At the PBEsol+DMFT level, TiRe2S4Se2 [P3m1] (at 4 GPa) shows a largest lasting magnetic moment of any d shell in the paramagnetic regime of 0.106 Bohr magnetons, a max. d-shell μ_inst of 1.511 Bohr magnetons and a quasiparticle mass enhancement of 1.020.

At the PBEsol+DMFT level, Ru8Ge [I4/mmm] shows a largest lasting magnetic moment of any d shell in the paramagnetic regime of 0.114 Bohr magnetons, a max. d-shell μ_inst of 1.585 Bohr magnetons and a quasiparticle mass enhancement of 1.207.

At the PBEsol+DMFT level, GaAuTi [P-6m2] shows a largest lasting magnetic moment of any d shell in the paramagnetic regime of 0.401 Bohr magnetons, a max. d-shell μ_inst of 1.687 Bohr magnetons and a quasiparticle mass enhancement of 1.341.

At the PBEsol+DMFT level, Ni3Pb [Pm-3m] shows a largest lasting magnetic moment of any d shell in the paramagnetic regime of 0.102 Bohr magnetons, a max. d-shell μ_inst of 0.985 Bohr magnetons and a quasiparticle mass enhancement of 1.736.

According to PBEsol+DMFT, LaMn2Si2N [Cmmm] has a largest lasting magnetic moment of any d shell in the paramagnetic regime of 2.014 Bohr magnetons and a max. d-shell μ_inst of 2.608 Bohr magnetons.

At the PBEsol+DMFT level, Ni2CuPtFe [Pm] (Pm order with 43% unlike pairs) shows a largest lasting magnetic moment of any d shell in the paramagnetic regime of 2.393 Bohr magnetons and a max. d-shell μ_inst of 2.679 Bohr magnetons.

At the PBEsol+DMFT level, Ti2MgC [R3m] shows a largest lasting magnetic moment of any d shell in the paramagnetic regime of 0.105 Bohr magnetons, a max. d-shell μ_inst of 1.593 Bohr magnetons and a quasiparticle mass enhancement of 1.118.

At the PBEsol+DMFT level, V3In [Cmcm] shows a largest lasting magnetic moment of any d shell in the paramagnetic regime of 0.382 Bohr magnetons, a max. d-shell μ_inst of 1.990 Bohr magnetons and a quasiparticle mass enhancement of 1.423.

According to PBEsol+DMFT, Ni5AgCo2 [P2] (+1.5% biaxial strain in the (001) plane) has a largest lasting magnetic moment of any d shell in the paramagnetic regime of 1.423 Bohr magnetons, a max. d-shell μ_inst of 1.801 Bohr magnetons and a quasiparticle mass enhancement of 3.306.

At the PBEsol+DMFT level, TiRhCoCu [Pmmm] shows a largest lasting magnetic moment of any d shell in the paramagnetic regime of 0.492 Bohr magnetons, a max. d-shell μ_inst of 1.591 Bohr magnetons and a quasiparticle mass enhancement of 1.622.

At the PBEsol+DMFT level, InNiZrLi [P4/nmm] shows a largest lasting magnetic moment of any d shell in the paramagnetic regime of 0.068 Bohr magnetons, a max. d-shell μ_inst of 1.055 Bohr magnetons and a quasiparticle mass enhancement of 1.113.

At the PBEsol+DMFT level, LaFe2AlO6 [P4/mmm] shows a largest lasting magnetic moment of any d shell in the paramagnetic regime of 3.977 Bohr magnetons and a max. d-shell μ_inst of 4.113 Bohr magnetons.

According to PBEsol+DMFT, Sn3Au3PdIn2 [P3m1] has a largest lasting magnetic moment of any d shell in the paramagnetic regime of 0.010 Bohr magnetons, a max. d-shell μ_inst of 0.627 Bohr magnetons and a quasiparticle mass enhancement of 1.004.

According to PBEsol+DMFT, HfZrIr2Co2Pb2 [P-4m2] has a largest lasting magnetic moment of any d shell in the paramagnetic regime of 1.071 Bohr magnetons and a max. d-shell μ_inst of 1.601 Bohr magnetons.

According to PBEsol+DMFT, FeMgLiO3 [Imm2] has a largest lasting magnetic moment of any d shell in the paramagnetic regime of 4.702 Bohr magnetons and a max. d-shell μ_inst of 4.728 Bohr magnetons.

At the PBEsol+DMFT level, PdF2-type nickel fluoride [Pa-3] shows a largest lasting magnetic moment of any d shell in the paramagnetic regime of 1.935 Bohr magnetons and a max. d-shell μ_inst of 1.952 Bohr magnetons.

At the PBEsol+DMFT level, MnIr2Al4 [R-3m] shows a largest lasting magnetic moment of any d shell in the paramagnetic regime of 3.011 Bohr magnetons and a max. d-shell μ_inst of 3.247 Bohr magnetons.

According to PBEsol+DMFT, KLuFeCl6 [P312] has a largest lasting magnetic moment of any d shell in the paramagnetic regime of 3.877 Bohr magnetons and a max. d-shell μ_inst of 3.894 Bohr magnetons.

At the PBEsol+DMFT level, FeB (iron monoboride) [Cmcm] (+0.5% uniaxial strain along [010]) shows a largest lasting magnetic moment of any d shell in the paramagnetic regime of 0.810 Bohr magnetons, a max. d-shell μ_inst of 1.847 Bohr magnetons and a quasiparticle mass enhancement of 2.330.

According to PBEsol+DMFT, Ni7Nb [Fm-3m] has a largest lasting magnetic moment of any d shell in the paramagnetic regime of 0.352 Bohr magnetons, a max. d-shell μ_inst of 1.742 Bohr magnetons and a quasiparticle mass enhancement of 1.771.

At the PBEsol+DMFT level, BiTi2Sc2Sb [I4mm] shows a largest lasting magnetic moment of any d shell in the paramagnetic regime of 0.479 Bohr magnetons, a max. d-shell μ_inst of 1.730 Bohr magnetons and a quasiparticle mass enhancement of 1.331.

At the PBEsol+DMFT level, Cu2Ni2Co3 [R3m] shows a largest lasting magnetic moment of any d shell in the paramagnetic regime of 0.987 Bohr magnetons, a max. d-shell μ_inst of 1.654 Bohr magnetons and a quasiparticle mass enhancement of 2.339.

According to PBEsol+DMFT, WMoO5 [C2/c] has a largest lasting magnetic moment of any d shell in the paramagnetic regime of 0.314 Bohr magnetons, a max. d-shell μ_inst of 1.672 Bohr magnetons and a quasiparticle mass enhancement of 1.203.

According to PBEsol+DMFT, CrHf8 [I4/mmm] has a largest lasting magnetic moment of any d shell in the paramagnetic regime of 0.728 Bohr magnetons, a max. d-shell μ_inst of 2.070 Bohr magnetons and a quasiparticle mass enhancement of 1.106.

According to PBEsol+DMFT, SnIn3Co2Cu2 [Pmm2] has a largest lasting magnetic moment of any d shell in the paramagnetic regime of 0.716 Bohr magnetons, a max. d-shell μ_inst of 1.535 Bohr magnetons and a quasiparticle mass enhancement of 2.095.

According to PBEsol+DMFT, Co2B [I4/mcm] (+1% uniaxial strain along [110]) has a largest lasting magnetic moment of any d shell in the paramagnetic regime of 0.436 Bohr magnetons, a max. d-shell μ_inst of 1.487 Bohr magnetons and a quasiparticle mass enhancement of 1.741.

According to PBEsol+DMFT, Tl2Fe [I4_1/amd] has a largest lasting magnetic moment of any d shell in the paramagnetic regime of 2.246 Bohr magnetons and a max. d-shell μ_inst of 2.519 Bohr magnetons.

At the PBEsol+DMFT level, layered perovskite Sr2MoO4 [I4/mmm] (+2% uniaxial strain along [001]) shows a largest lasting magnetic moment of any d shell in the paramagnetic regime of 0.766 Bohr magnetons, a max. d-shell μ_inst of 1.825 Bohr magnetons and a quasiparticle mass enhancement of 1.897.

According to PBEsol+DMFT, GaCo2Fe [Fm-3m] (at 6 GPa) has a largest lasting magnetic moment of any d shell in the paramagnetic regime of 2.568 Bohr magnetons and a max. d-shell μ_inst of 2.776 Bohr magnetons.

At the PBEsol+DMFT level, Fe3MnHf4 [P4/mmm] shows a largest lasting magnetic moment of any d shell in the paramagnetic regime of 0.628 Bohr magnetons, a max. d-shell μ_inst of 1.950 Bohr magnetons and a quasiparticle mass enhancement of 1.505.

According to PBEsol+DMFT, GaZnCo2Pt2Hf2 [P-4m2] (+1.5% uniaxial strain along [110]) has a largest lasting magnetic moment of any d shell in the paramagnetic regime of 0.899 Bohr magnetons, a max. d-shell μ_inst of 1.558 Bohr magnetons and a quasiparticle mass enhancement of 2.746.

According to PBEsol+DMFT, NiCoAs [F-43m] has a largest lasting magnetic moment of any d shell in the paramagnetic regime of 0.203 Bohr magnetons, a max. d-shell μ_inst of 1.428 Bohr magnetons and a quasiparticle mass enhancement of 1.427.